We ran VASP (PBEsol, Makov-Payne) on 10^19.25 cm⁻³ Si in AlGaN with 30% Al, grown at 1200 °C and Δμ(N) = −1 eV (remark: the most electrons that any dose of the donor gives) and found that its log10 of the doping limit per cubic centimeter is 20.46.